Simulation summary

## Hf5AgSn3 (space group P63/mcm), Zr substituting for Hf (7-fold site), 1 in 20
DFT (LDA) results
remark: doubtful: it includes the strain energy of another functional's geometry
ΔE_sub: -0.32 eV

## Y2NiSi2 (space group C2/m), (010) surface, 8.3 Å film
HSE03 results
average DOS within approximately ±0.2 eV of the Fermi level: 0.650 states/eV per atom

## Nb3B4 (space group C2/m), In substituting for Nb (7-fold site), 1 in 15
r²SCAN+SOC results
average DOS within approximately ±0.4 eV of the Fermi level: 0.262 states/eV per atom

## normal spinel magnesium aluminate, substitutional Ni impurity at the Mg site (NiMg), 1 in 8
hybrid DFT (HSE06) results
computed HOMO-LUMO energy gap ΔEHL: 4.544 eV
total spin moment ms of the cell: 2 μ_B
maximum site-projected spin moment: 1.765 μ_B

## lithium oxide (space group No. 225)
MACE-MPA-0 (machine-learned potential) results
formation energy per atom: -1.91 eV/atom
lab value: formation enthalpy -142.4 kcal/mol, or -2.058 eV/atom (fluorite type, 298 K)

## rhodium boride (Rh2B) (space group No. 58), (001) surface plane, 9.4 Å film
HISS+SOC results
computed Eg: 0.00 eV

## ordered PdIn0.5Ga0.5 (space group No. 123), (110) surface plane, 10.9 Å film
vdW-DF-cx results
remark: doubtful: it includes the strain energy of another functional's geometry
surface formation energy: 1.14 J/m²

## ordered GaTe0.25Se0.625S0.125 (space group No. 1), substitutional Bi impurity at the Te site (BiTe) (site 2 of 2), 1 in 4
vdW-DF-cx results
remark: doubtful: the moment doesn't fit the electron count, so bands are partly filled on this k-mesh
total spin moment ms of the cell: 0.556 μ_B
maximum site-projected spin moment: 0.186 μ_B

## intermetallic ZrTaNb9 (space group No. 8)
r²SCAN-L results
computed Eg: 0.00 eV

## intermetallic Pd2AgSn (space group No. 225), (110) surface plane, 9.0 Å film
DFT (LDA) results
remark: doubtful: it includes the strain energy of another functional's geometry
surface formation energy: 1.29 J/m²

## AuCu3-type YbSn3, (111) surface plane, 5.3 Å film
DFT (r2SCAN) results
surface formation energy: 0.56 J/m²

## indium sulfide (In5S8) (space group No. 119), substitutional Ge impurity at the In site (GeIn) (4-fold site), 1 in 10
hybrid DFT (HSE06) results
average DOS within approximately ±0.4 eV of the Fermi level: 0.544 states/eV per atom

## ordered Sn0.0625Si0.4375Ge0.5 (space group No. 25), neutral Si antisite on the Ge site (SiGe) (site 3 of 6), 32-atom cell
hybrid DFT (HSE06) results
computed width of the largest electronic gap close to EF: 0.859 eV
computed HOMO-LUMO energy gap ΔEHL: 0.859 eV

## intermetallic Cu2Sn3 (space group No. 167), (0001) surface plane, 10.5 Å film
DFT (LDA) results
work function φ: 4.50 eV

## ScPt5Si (space group P4/mmm), neutral Pt vacancy (11-fold site), 28-atom cell
DFT-PBEsol results
average DOS within approximately ±0.4 eV of the Fermi level: 0.343 states/eV per atom

## intermetallic Mn4Al3Zn (space group No. 139)
MACE-MPA-0 (machine-learned potential) results
polycrystalline transverse sound velocity: 3.662 km s⁻¹
elastic Debye temperature θD: 510.9 K

## intermetallic Rh2CoAl3 (space group No. 123), neutral Al monovacancy (VAl) (14-fold site), 24-atom cell
PBEsol+DMFT results
largest screened d-shell local moment in the paramagnetic phase: 0.113 μ_B
maximum instantaneous local moment of a d shell: 1.364 μ_B

## tetragonal SiS2 (space group I-42d)
hybrid DFT (HSE06) results
incompressibility: 28 GPa

## zirconium cobalt silicide (Zr2Co3Si4) (space group No. 64), (110) surface plane, 7.2 Å film
DFT (LDA) results
remark: doubtful: it includes the strain energy of another functional's geometry
surface formation energy: 2.60 J/m²

## H2Cu3O2F4 (space group No. 14), substitutional Cl impurity at the O site (ClO), 1 in 8
r²SCAN+rVV10 results
remark: not the ground state
total spin moment ms of the cell: 11 μ_B
maximum site-projected spin moment: 0.744 μ_B

## cesium palladium chloride (CsPdCl3) (space group No. 72), substitutional Cu impurity at the Pd site (CuPd), 1 in 8
HSE06+SOC results
remark: doubtful
computed width of the largest electronic gap close to EF: 2.794 eV

## scandium thallium boride (Sc3TlB) (space group No. 166), substitutional Se impurity at the B site (SeB), 1 in 7
r²SCAN+D3(BJ) results
average DOS within approximately ±0.4 eV of the Fermi level: 0.656 states/eV per atom

## intermetallic Ni6CuAl5 (space group No. 12), substitutional Ga impurity at the Ni site (GaNi) (next to 7 Al, 1 Cu and 6 Ni), 1 in 12
DFT (r2SCAN) results
remark: doubtful
ΔE_sub: 1.26 eV

## NaTaOCl4 (space group C2/m), sheet, 1 layer
r²SCAN+D3(BJ) results
reciprocal of the direction-averaged inverse hole effective mass: 2.180 m_0